Formula; Space group; System; Functional; Remark; Result
Sc2IrAg; Fm-3m; -; DFT-r2SCAN; -; incompressibility 132 GPa
SrPdAuSi2; I-4m2; -1.2% uniaxial strain along [110]; DFT-r2SCAN; -; minimum optical phonon frequency ω_min at the Γ point (imaginary modes negative) 61.71 cm-1
NiRu3Cu8; P-3m1; -; DFT (LDA); -; theoretical electronic band gap 0.0 eV
ordered Sc2Hf0.5Ti0.5Ir3; C2/m; -; r2SCAN+SOC; doubtful: it includes the strain energy of another functional's geometry; ΔH_mix relative to Sc2HfIr3 (Cmmm) and Sc2TiIr3 (Cmmm) 4.925 meV/atom
In2GaSe3; C2/m; -; r2SCAN+rVV10; -; "reciprocal of the direction-averaged inverse hole effective mass 0.419 m₀; ΔH_mix relative to GaSe (C2/m) and InSe (C2/m) 5.180 meV/atom"
Ca4AsSe2Cl; I4/mmm; -; mTASK; doubtful; reciprocal of the direction-averaged inverse hole effective mass 0.882 m₀
Ru2CuAl; P4/mmm; -; HSEsol; -; theoretical electronic band gap 0.0 eV
FeNi2Te3; R-3c; -; DFT-PBEsol; -; ΔEf -0.1 eV per atom